Simulation summary

[ωB97X-D3(BJ)] gas-phase ligand-exchange reaction TiHF3 + SiH4 → TiH2F2 + SiH3F: ΔS_rxn at 298 K and 1 bar = 17.0 J/(mol K), change in zero-point energy on reaction = -1.4 kJ mol⁻¹
[PBEsol ΔSCF on r²SCAN geometries] m-ZrO2, defect pair of Hf replacing Zr and La replacing Zr, charge -1, atom: O with 2 Zr at 1.98 to 2.09 Å and 1 La at 2.26 Å, 2.3 Å from the defect (remark: such values missed their lab check): O 1s BE shift referenced to the same crystallographic site in the pristine host = -0.45 eV, O 1s XPS chemical shift vs. the mean of all oxygen sites in the defect-free crystal = -0.68 eV
[PBEsol on HSE06 geometries] beta-Si3N4, Rh in an interstitial position, charge 0, spin 1/2, about C1 symmetry, nucleus: Si with 4 N at 1.73 to 1.75 Å, 2.72 Å from the atom with the most spin: N↑ − N↓ in the atom's Voronoi cell = -0.002 electrons
[DLPNO-CCSD(T)/CBS//B3LYP-D4 plus ωB97M-V/SMD solvation] the aqueous oxidation of the Ga-As bond of Ga(OH)2(H2O)-AsH2 (a cluster model of GaAs) by H2O2, 3 further explicit waters, etchant at 1 mol/L, multistep oxidation (remark: this method missed its lab check; B3LYP-D4 and ωB97M-V disagree, so the saddle may be misplaced; the metal has fewer neighbors than in many solids, so may react far more easily than its film; the metal may hold too few waters; ωB97M-V's barriers on metals are below measured ones): ΔG‡ at 25 °C (maximum rise in G from the reactants or any prior minimum) = 107.8 kJ mol⁻¹, log10(k_Eyring/s⁻¹) per bond at 25 °C with 1 mol/L etchant = -6.1
[r²SCAN on r²SCAN+rVV10 geometries] bare GaN(10-10), surface N atom (bonded to H and 3 Ga; level with the adsorbate-free surface's top heavy atom) beside reacted H2O2 (split into HO2 (on Ga) and H (on N)), coverage 1.01 per nm² (remark: other products may be lower): Q_Bader of N (ground state) = -1.50 e, net Bader charge of the core-ionized nitrogen atom, core-hole charge included = -1.31 e
[r2SCAN meta-GGA] Ru (space group P63/mmc, no. 194), periodically ordered alloy containing 1 Ag_Ru per 16 Ru lattice sites, cell formula Ru15Ag, SG P-6m2, charge 0, tensile axis [0001], other σij = 0 (remark: run without spin, though a magnetic state lies lower at the highest stress): deformation energy ΔE at 12.5% strain in tension = 226.7 meV per atom, deformation energy ΔE at 15% strain in tension = 290.5 meV per atom, deformation energy ΔE at 17.5% strain in tension = 353.8 meV per atom, deformation energy ΔE at 20% strain in tension = 415.3 meV per atom
[PBEsol ΔSCF on r²SCAN+rVV10 geometries] bare AlN(10-10), surface N atom (bonded to 3 Al, and to Ta of the adsorbate; 0.2 Å above the adsorbate-free surface's top heavy atom) beside reacted Ta(NMe2)5 (split into C8H24N4Ta (on Al and N) and C2H6N (on Al)), coverage 0.59 per nm² (remark: its lab check passed, but had no case like this; other products may be lower): N 1s binding energy (referenced to the vacuum level of the adsorbate-free surface, calibrated to one measured line) = 402.31 eV, N 1s CLS relative to the substrate component = 0.96 eV
[PBEsol on r²SCAN geometries] AuAl2 (space group Fm-3m, no. 225), vacancy-assisted Ti migration, Al-site substitutional–vacancy pair, vacancy also on the Al site (remark: the same calculation in r2SCAN missed its lab check): extrinsic diffusion activation energy (fixed vacancy concentration) = 1.01 eV
[r²SCAN+rVV10] short-circuited Pt(111)/wurtzite AlN(0001)/Pt(111) capacitor, 8 cation planes thick, fcc Pt strained to fit the film, abrupt single-domain model, with 2/3 N added for each outermost cation at its top interface, polarized away from the top interface (remark: not checked against measurements; an electrode reconstructed): out-of-plane electric field E_film (negative if opposed to the polarization P) = -1.4 MV/cm
[harmonic transition-state theory on optB88-vdW//rev-vdW-DF2] the reaction CCCHCHO* → CHCHCC* + O* on Ir(100) (remark: the same calculation in rev-vdW-DF2 missed its lab check on barriers): log10 of the forward rate coefficient in s⁻¹ at 200 °C = 4.3, log10 of the forward rate coefficient in s⁻¹ at 300 °C = 5.8, log10 of the forward rate coefficient in s⁻¹ at 400 °C = 6.8, log10 of the reverse rate coefficient in s⁻¹ per surface site at 300 °C, for unit coverages of the reacting species = 3.1
[PBEsol with a finer k-mesh on r²SCAN+rVV10 geometries] TiN(111)/t-HfO2(100)/TiN(111) capacitor (P42/nmc film, N-terminated electrodes) under short-circuit boundary conditions, film of 8 cation layers held to the polar phase's cell, pseudocubic indexing, 4-fold axis in-plane and aligned with the polar phase's long axis, rock-salt (B1) TiN in-plane strained to the film, abrupt, single domain (remark: not checked against measurements; an electrode reconstructed; an electrode reconstructed in the reference capacitor): E(capacitor) − E(same capacitor, polar film) = 113 meV per formula unit
[ωB97M-V//ωB97X-D3(BJ)] the gas-phase ligand exchange RuOF4 + BCl3 → RuOClF3 + BCl2F: Eckart tunneling coefficient of the highest-lying transition state at 100 °C = 1, Eckart tunneling coefficient of the highest-lying transition state at 200 °C = 1, Eckart tunneling coefficient of the highest-lying transition state at 300 °C = 1, Eckart tunneling coefficient of the highest-lying transition state at 400 °C = 1
[r2SCAN meta-GGA] wurtzite ZnO, defect pair of Ga replacing Zn and an O vacancy defect, spin state with total moment 0 μB for defect charge +3 and 1 μB for defect charge +2, metastable form of the defect at charge +2 (remark: one charge is never the lowest (negative U); the pair isn't bound at some charges; this method missed its lab check): trap level Et − Ev (+3/+2) = 0.85 eV, trap depth Ec − Et (+3/+2) = 0.41 eV
[rev-vdW-DF2] CH3* on Al3Ti(110) (Al-terminated) with 10.0 Cl per nm² pre-adsorbed, supercell area of 1.4 nm² (remark: the surface itself rearranges; the layer rearranges into a lower form than its reference; an adsorbed state may be short-lived; may include a further rebuilding of the surface): net atoms-in-molecules (AIM) charge of the adsorbate = -0.67 e, ΔWF on adsorption = 0.09 eV, highest adsorbate normal-mode frequency (harmonic approximation) = 3044 cm⁻¹
[harmonic transition-state theory on r²SCAN+rVV10//rev-vdW-DF2] surface reaction COOH(a) → CO2(a) + H(a) on the Si termination of HfSi(210) (unit cell axes b < c < a) (remark: the same calculation in rev-vdW-DF2 missed its lab check on barriers): log10 of the forward rate coefficient in s⁻¹ at 200 °C = 8.5, log10 of the forward rate coefficient in s⁻¹ at 300 °C = 9.3, log10 of the forward rate coefficient in s⁻¹ at 400 °C = 9.8, log10 of the reverse rate coefficient in s⁻¹ per surface site at 300 °C, for unit coverages of the reacting species = 1.9
[r2SCAN meta-GGA] Rh (space group Fm-3m, no. 225), C-H interstitial pair, supercell: 108 sites, separation: 2.77 Å, shared host neighbors: 2, Rh neighbors: 6 for C, 6 for H: relaxation volume difference ΔΩ_rel (pair minus sum of isolated defects) = -0.1 Å^3, largest shift in position of any host atom = 0.11 angstrom, QTAIM atomic charge q(C) = -0.55 e, minimum C-Rh distance = 1.99 angstrom, QTAIM atomic charge q(H) = -0.08 e, minimum H-Rh distance = 1.92 angstrom
[r2SCAN meta-GGA] amorphous Ga-Zn oxide (Ga:Zn = 1:1), O atom (bonded to 2 Ga and 1 Zn; 3.74 Å from the defect) at an O vacancy holding one H (charge +1; as H on metal; the missing O was bonded to 2 Ga and 1 Zn; nearest metals Ga at 1.8 Å, Zn at 2.0 Å, Ga at 2.8 Å, Ga at 3.5 Å and Ga at 3.6 Å) (remark: not checked against measurements; a learned potential made the glass; without the cell's charged background, about 0.2 eV higher per unit of positive charge; with the core hole its sign may differ): initial-state O 1s core-level binding energy shift relative to the O average in the defect-free film = 0.24 eV, O 1s binding energy shift in the initial-state approximation, relative to the same atom without the defect = 0.02 eV
[r²SCAN-D4/SMD//B3LYP-D4] acidic hydrolysis of GeH3-H with H3O⁺ in aqueous solution (Ge–H bond scission), 3 additional explicit water molecules, 1 M etchant, direct pathway without adduct formation (remark: this method missed its lab check; ωB97M-V's barriers for Ge and SiGe are far above those from measured etch rates): ΔG‡ at 25 °C (maximum rise in G from the reactants or any prior minimum) = 131.6 kJ mol⁻¹, log10(k_Eyring/s⁻¹) per bond at 25 °C with 1 mol/L etchant = -10.3
[PBEsol on HSE06 geometries] zinc-blende GaAs (space group F-43m, no. 216), defect pair of Sn replacing Ga and a Ga vacancy defect, charge 0, spin 1, about Cs symmetry, nucleus: As with 4 Ga at 2.45 to 2.47 Å, 7.87 Å from the atom with the most spin, mean of 2 alike (remark: probably depends on the cell's size): eQV_zz/h at the ⁷⁵As nucleus = 11.1 MHz, N↑ − N↓ in the atom's Voronoi cell = 0.039 electrons
[LAK on r²SCAN geometries] a-InGaZnO4 (cooling rate 270 K/ps), In atom (neighbours O at 2.03, 2.18, 2.19, 2.20, 2.23 and 2.28 Å; nearest metal Ga at 3.11 Å; 4.41 Å from the defect) at an O vacancy with one H 3.7 Å away (charge 0; as H on metal; the missing O was bonded to 2 In and 1 Ga; the metals nearest to the vacant site are In at 2.0 Å, Zn at 2.2 Å, Zn at 2.6 Å, Zn at 2.7 Å and Ga at 2.9 Å) (remark: a learned potential made the glass; it may ionize in a larger cell): s-orbital spin population in the atom's PAW sphere = 0.003 electrons, np↑ − np↓ within the atomic PAW sphere = 0.002 electrons, d contribution to the atomic spin moment inside the PAW sphere = 0.000 electrons
[r²SCAN+rVV10] clean (0001) surface of cobalt, band of the bend of CH bonded to two C (the 3rd highest in wavenumber of 3 such; one mode per cell) at the reacting site after the step aniline → NHPh* + H* (aniline dissociates at a bond to H), 0.8 nm² surface cell (remark: not checked against measurements; the product may have lower forms): IR intensity per cell with the field normal to the surface = 3.0 km/mol
[HSE06 on r²SCAN geometries] non-crystalline In-Ga oxide of metal composition In:Ga = 2:1, O atom (bonded to 3 In and 1 Ga; to 2 In and 1 Ga without the defect; 2.21 Å from the defect) at interstitial H (charge -1; as H on metal; nearest metals Ga at 1.8 Å, In at 1.9 Å, Ga at 2.5 Å, Ga at 2.9 Å and Ga at 3.1 Å) (remark: such values missed their lab check; a learned potential made the glass; usually not the lowest form at this charge): C_Q (e²qQ/h) of ¹⁷O = -2.31 MHz
[r2SCAN meta-GGA] (Li, P) co-doped layered hexagonal AlN with 4.17% Li and 4.17% P on the cation sites, layers held flat, zero pressure, one Al44Li2P2N48 SQS (remark: not checked against measurements): relative energy with respect to the wurtzite phase = 231.0 meV per formula unit
[RPBE ΔSCF on r²SCAN+rVV10 geometries] NH-terminated TiN(111) (1 ML of NH on the sites of the next N layer), F atom (bonded to Ti of the surface) of reacted NF3 (split into F2HN (with H from the slab, with no bond to the surface) and F (on Ti)), coverage 1.08 × 10¹⁴ cm⁻² (remark: its lab check passed, but had no case like this; an idealized termination; other products may be lower): F 1s BE (vs. EF, one-point calibration to experiment) = 684.91 eV